First-principles data

Formula & System & Method & Remark & Result \\
\hline
hydroxylated α-Al₂O₃(0001) with a bridging OH density of 15.3 nm⁻² & band of the bend of OH bonded to two Al (the 2nd highest in wavenumber of 3 such; 2 modes per cell) at the reacting site before the step O-H* + SiPh(OMe)3 → O-SiPh(OMe)2* + MeOH, slab model with a cell area of 1.4 nm² & PBEsol & not checked against measurements; less sure, as it couples to atoms that were held; rough, from few k-points & infrared intensity (per cell, summed over both in-plane directions) 320 km/mol \\
(101)-oriented alpha-cristobalite SiO₂ with 4.9 Q3 Si-OH surface sites per nm² & band of the O-H stretch of weakly hydrogen-bonded OH bonded to Si (the lower in wavenumber of 2 such; one mode per cell) at the reacting site before the step Zr-O-H* + HfCl4 → Zr-O-HfCl3* + HCl (earlier: ZrCl4 binds at O-H and loses Cl as HCl, then H2O replaces the grafted group's Cl with OH, releasing HCl (three times)), slab model with a cell area of 1.6 nm² & rev-vdW-DF2 & not checked against measurements & infrared intensity (per cell, field normal to the surface) 15 km/mol \\